| compound | case | functional | remark | G(top) − G(bottom) at 25 °C for the two points that set the ωB97M-V barrier [kJ/mol] |
|---|---|---|---|---|
| NH$_3$-promoted aqueous-phase hydrolysis of the Si-O linkage in the Si(OSiH$_3$)$_3$-OH cluster representing SiO$_2$ | 1 M etchant, 3 more waters treated explicitly, associative channel | B3LYP-D4/C-PCM | this method missed its lab check | 66.8 |
| Si–H oxidation in SiH(SiH$_3$)$_2$–H (Si model cluster) by HO$_2$⁻(aq) | multistep oxidation pathway, [etchant] = 1 M, without additional explicit water | B3LYP-D4/C-PCM | this method missed its lab check; with so few waters the barrier may be far off | 37.8 |
| the aqueous cleavage of the Si-O bond of Si(CH3)2-O in the ring Si(CH3)2O(SiH2O) (a cluster model of a low-k organosilicate) by acid hydrolysis with H3O⁺ | 3 further explicit waters, etchant at 1 mol/L, associative path | B3LYP-D4/C-PCM | this method missed its lab check; probably too high, as the hydronium must stay beside the bond | 47.7 |
| Zn(OH)(H$_2$O)$_2$-SH + H$_2$O$_2$ reaction in water (Zn–S bond oxidation, cluster model of ZnS) | 3 more waters included explicitly, 1 mol dm⁻³ etchant, oxidation proceeds stepwise | B3LYP-D4/C-PCM | this method missed its lab check; the metal has fewer neighbors than in many solids, so may react far more easily than its film; the metal may hold too few waters; ωB97M-V's barriers on metals are below measured ones | 99.2 |
| aqueous cleavage of the Ti-N bond of Ti(OH)3-NHTi(OH)3 (a cluster model of the oxidised surface of a nitride of Ti) by HF2⁻ with NH4⁺ | via initial addition of the incoming ligand to the metal, 1 M etchant as a preformed complex, 3 added explicit waters | B3LYP-D4/C-PCM | this method missed its lab check; rough, as its top isn't a saddle; the metal has fewer neighbors than in many solids, so may react far more easily than its film; the metal may hold too few waters; ωB97M-V's barriers on metals are below measured ones; forms with a further bridge, which can be much lower, were left out | 16.3 |
| aqueous cleavage of the Si-O bond of Si(CH3)(OH)2-OSiH3 (a cluster model of a low-k organosilicate) by water (helped by acetic acid) | 1 M etchant, 3 more waters treated explicitly, associative channel | B3LYP-D4/C-PCM | this method missed its lab check | 96.0 |
| HF$_2$⁻-induced Si–Si cleavage of SiF$_3$-SiH$_2$F in water (cluster model for Si) | 1 M etchant, 3 more waters treated explicitly, associative channel | B3LYP-D4/C-PCM | this method missed its lab check | 71.9 |
| Ti–O bond cleavage by F⁻ in the titanium silicate cluster model TiF$_3$-OSi(OH)$_3$ in aqueous solution | 3 additional explicit H₂O, etchant at 1 mol L⁻¹, path starting with binding of the new group at the metal center | B3LYP-D4/C-PCM | this method missed its lab check; the metal has fewer neighbors than in many solids, so may react far more easily than its film; the metal may hold too few waters; ωB97M-V's barriers on metals are below measured ones; forms with a further bridge, which can be much lower, were left out | 40.4 |
| Sc-N bond cleavage of ScF$_2$(H$_2$O)-NHSc(OH)$_2$(H$_2$O) by aqueous H$_2$O$_2$ on a path conserving the O-O bond of H$_2$O$_2$, with ScF$_2$(H$_2$O)-NHSc(OH)$_2$(H$_2$O) a cluster model of ScN | 3 additional explicit H₂O, etchant at 1 mol L⁻¹, path starting with binding of the new group at the metal center | B3LYP-D4/C-PCM | this method missed its lab check; the metal has fewer neighbors than in many solids, so may react far more easily than its film; the metal may hold too few waters; ωB97M-V's barriers on metals are below measured ones; forms with a further bridge, which can be much lower, were left out | 45.2 |
| Si-Si bond oxidation by H$_2$SO$_5$ in water (silicon cluster model SiH(SiH$_3$)(OH)-SiH$_3$) | nonconcerted oxidation, 3 additional explicit H₂O, 1 M preformed etchant complex | B3LYP-D4/C-PCM | this method missed its lab check | 69.9 |
| the aqueous cleavage of the Mo-N bond of MoO2(OH)-NHMoO2OH (a cluster model of the oxidised surface of a nitride of Mo) by acid hydrolysis with H3O⁺ | 3 further explicit waters, etchant at 1 mol/L, hydrolysis | B3LYP-D4/C-PCM | this method missed its lab check; the metal has fewer neighbors than in many solids, so may react far more easily than its film; the metal may hold too few waters; ωB97M-V's barriers on metals are below measured ones; forms with a further bridge, which can be much lower, were left out | 15.0 |
| Ga-N bond breaking by H2O in the water-solvated GaCl$_2$(H$_2$O)-NHGa(OH)$_2$(H$_2$O) cluster model of GaN | hydrolysis pathway, in pure water, 3 extra water molecules treated explicitly | B3LYP-D4/C-PCM | this method missed its lab check; the metal has fewer neighbors than in many solids, so may react far more easily than its film; the metal may hold too few waters; ωB97M-V's barriers on metals are below measured ones; forms with a further bridge, which can be much lower, were left out | 42.9 |
| the aqueous cleavage of the Si-O bond of Si(CH2NH2)(OH)2-OSiH3 (a cluster model of a low-k film or a silane's monolayer) by F⁻ | 3 further explicit waters, etchant at 1 mol/L, associative path | B3LYP-D4/C-PCM | this method missed its lab check | 66.8 |
| aqueous Sn–N bond cleavage by H$_2$O$_2$ (O–O bond intact) in the Sn(OH)$_3$-NHSn(OH)$_3$ cluster model of an oxidized tin nitride surface | 3 additional explicit H₂O, etchant at 1 mol L⁻¹, path starting with binding of the new group at the metal center | B3LYP-D4/C-PCM | this method missed its lab check; the metal has fewer neighbors than in many solids, so may react far more easily than its film; the metal may hold too few waters; ωB97M-V's barriers on metals are below measured ones; forms with a further bridge, which can be much lower, were left out | 62.7 |
| the aqueous cleavage of the Si-O bond of Si(OH)F2-OH by HF with HCl | 3 further explicit waters, etchant at 1 mol/L, its parts already together, associative path | B3LYP-D4/C-PCM | this method missed its lab check | 38.2 |
| nucleophilic cleavage by F⁻ of the Si–N bond in the Si(OH)$_3$-NHSi(NH$_2$)$_3$ cluster model of Si3N4 in aqueous media | 1 M etchant, 3 more waters treated explicitly, associative channel | B3LYP-D4/C-PCM | this method missed its lab check; ωB97M-V's Si-N barriers are far below those from measured etch rates | 84.1 |